First-principles data

Calculations on a Ga atom (bonded to 4 O; 3.96 Å from the defect) at an O vacancy holding one H (charge -1; as H on metal; the missing O was bonded to 1 In and 2 Ga; nearest metals Ga at 1.6 Å, Ga at 1.8 Å, In at 2.3 Å, Zn at 3.2 Å and Zn at 3.2 Å) in amorphous InGaZnO4 of low density (4.75 g/cm³) with r2SCAN (remark: not checked against measurements; a learned potential made the glass; metals trap two of the electrons, and in HSE06 such forms are almost never as stable as charge +1; without the cell's charged background, about 0.2 eV higher per unit of positive charge; with the core hole its sign may differ) yield an initial-state chemical shift of the Ga 1s binding energy from its mean in the defect-free film of -0.12 eV and a change in the atom's initial-state Ga 1s binding energy on introducing the defect of 0.01 eV.